crystal & symmetry & system & theory & remark & lowest principal value of the elastic dipole difference, saddle point minus orientation-averaged ground state (positive = expansive) [eV] & ΔP2 (ΔP1 ≤ ΔP2 ≤ ΔP3), principal values of the saddle-point elastic dipole minus the orientation-averaged ground-state dipole, positive = expansive [eV] & largest principal value of the saddle-point elastic dipole tensor relative to the orientationally averaged ground-state dipole tensor (positive for lattice expansion) [eV] \\
\hline
W & Im-3m, No. 229 & migration of the Ta_W–Va_W pair, path: the lowest for long-range travel & DFT-r2SCAN & the same calculation in PBEsol missed its lab check & -4.7 & 4.4 & 5.3 \\